Simulation summary

ScB6N7 (Fmm2) (on the lattice of AlB6N7) was studied in PBE+D3(BJ), where its conduction-band effective mass equals 0.73 m_0.
Within LDA, BiSbTe3 (Cm) (remark: doubtful: it includes the strain energy of another functional's geometry) is found to have a relative energy E_rel (reference: P2/m ordering) of 0.481 meV per atom.
Within PBE, GeO2 (C2221) is found to have a frequency of the lowest Γ-point optical mode (negative values denote imaginary frequencies) of -79.05 cm-1.
Within GW (G0W0 from PBE), GeSi5 (P3m1) (+2.25% biaxial strain in the (0001) plane, other dimensions held) is found to have a computed direct gap E_g,dir of 1.527 eV.
In2GaAs3 (I-4m2) (on the lattice of In2GaP3) was studied in PBEsol, where its isotropic shear modulus μ (Hill approximation) equals 29.00 GPa, its polycrystalline Young's modulus (Hill) equals 79.13 GPa, its elastic tensor component C11 equals 144.9 GPa, its elastic tensor component C12 equals 60.72 GPa and its elastic tensor component C13 equals 84.94 GPa.
ordered Ta0.5Nb0.5As0.375P0.625 (Pm) (-0.8% uniaxial strain along [100]) was studied in r²SCAN+rVV10, where its N(E) within ~0.4 eV of E_F equals 0.198 states/eV per atom.
Mn2Ni4InGa (R-3m) (-3.6% uniaxial strain along [1-100], other dimensions held) was studied in PBEsol, where its mean nearest-neighbour distance equals 2.412 Å, its minimum first-shell coordination distance d_min of Mn equals 2.395 Å and its longest Mn bond length in the first coordination shell equals 2.919 Å.
Within PBE, BaPbTi2O6 (P4/mmm) (on the lattice of SrPbTi2O6) is found to have a mean nearest-neighbour distance of 2.134 Å and an average distance from the Ba site to its 12 nearest neighbors of 2.812 Å.
InGaAl2O6 (Cm) (-0.5% biaxial strain in the (001) plane) was studied in PBE, where its cell length a equals 12.43 Å, its b lattice parameter equals 3.069 Å, its lattice parameter c equals 5.975 Å, its volumetric mass density equals 5.008 g/cm³, its mean nearest-neighbour distance equals 1.872 Å and its minimum first-shell coordination distance d_min of Ga equals 1.936 Å.
Within PET-MAD-S 1.6+D3(BJ) (machine-learned potential), InAlAsBi (Pmm2) is found to have a mean atomic volume of 30 Å³ per atom.
Within PBE+U, Pb3Fe2Si4O14 (P321) is found to have a ΔE_f of -2.4 eV per atom.
GeSi2N4 (Pm) was studied in B3LYP, where its computed bandgap energy equals 5.5 eV.
CePd2Ga2 (P4/nmm) was studied in r2SCAN (remark: doubtful: the average over energy may be far from the value at the Fermi level itself, and can even change the other way), where its N(E) within ~0.2 eV of E_F equals 1.664 states/eV per atom.
Within r2SCAN, ordered PdGe0.375Si0.625 (Cm) (remark: doubtful: it includes the strain energy of another functional's geometry) is found to have a ΔE_f of -0.5 eV per atom.
TiSe2 (P6_3/mmc) (at 2 GPa) was studied in PBE+D3(BJ), where its volumetric mass density equals 5.615 g/cm³, its mean nearest-neighbour distance equals 2.547 Å and its min. NN distance for Ti equals 2.547 Å. Experimentally, TiSe2 (hexagonal, P-3m1) at ambient pressure has a density of 5.26 g/cm³.
Ce2SnS5 (Pbam) (+0.5% biaxial strain in the (100) plane) was studied in CHGNet 0.3.0 (machine-learned potential) (remark: doubtful: it relaxed to a cell whose proportions differ from the given one's by over 8%), where its energy relative to the unstrained structure equals 0.266 meV per atom and its half-trace of the in-plane stress tensor (compression negative) equals 0.371 GPa.
h-MgO was studied in PBE, where its ΔE relative to the B1 phase equals 37.03 meV per atom.
TiSi (Fm-3m) was studied in MACE-MPA-0 (machine-learned potential), where its K_0 equals 114 GPa.
Within PBEsol, SnBiScTe4 (R3m) is found to have a computed bandgap energy of 0.4 eV.
Within PBE, α-Sc is found to have a N(E) within ~0.2 eV of E_F of 2.016 states/eV per atom and a Fermi velocity averaged over the Fermi surface of 2.286 10⁵ m/s.
Within PBE+U, Mn2Zn2Nb2O9 (P-3c1) is found to have a magnetization M of 0.0 μ_B/atom.
Within r2SCAN, La2NiLiSb4 (P-4m2) is found to have a ΔE_f of -0.9 eV per atom.
Within AM05, BaSr2Hf3O9 (P4/mmm) is found to have a directionally averaged hole effective mass (harmonic mean) of 1.272 m_0.
Within PET-MAD-S 1.6 (machine-learned potential), ordered Ge0.2Sn0.8S0.4Te0.6 (I4mm) is found to have a frequency of the lowest Γ-point optical mode (negative values denote imaginary frequencies) of -125.6 cm-1.
Within MACE-MPA-0 (machine-learned potential), ordered Cd0.5Zn0.5O (Cm) is found to have a ΔE_f of -1.3 eV per atom.
Within r2SCAN, Sc5In2N7 (C2/m) (C2/m order with 38% unlike pairs) (remark: without LO-TO splitting) is found to have a top zone-centre optical mode of 634 cm-1.
Within PBEsol, Fe2Co6NiSi3 (I4/mmm) is found to have a N(E) within ~0.4 eV of E_F of 0.903 states/eV per atom, a spin polarization near E_F of -46.01 % and a largest on-site spin moment of 2.699 μB.
In2NP (P-6m2) was studied in rev-vdW-DF2, where its Fermi velocity averaged over the Fermi surface equals 2.234 10⁵ m/s.
Within SevenNet-0 (machine-learned potential), VSnSe4 (P-3m1) (remark: doubtful: it includes the strain energy of another functional's geometry) is found to have a ΔE_f of -0.4 eV per atom.
Within r2SCAN, Sc5GaN6 (P-3m1) is found to have a frequency of the lowest Γ-point optical mode (negative values denote imaginary frequencies) of 91.91 cm-1.
Within PBEsol, LaPd2Si3 (P6/mmm) (remark: without LO-TO splitting) is found to have a top zone-centre optical mode of 357 cm-1.
Within PBE+U, Gd3Pd4Si4 (Immm) is found to have a ΔE_f of -0.9 eV per atom.